AgZnGaSe3 (space group Cm) by r²SCAN+D4 → calculated smallest direct gap 0.584 eV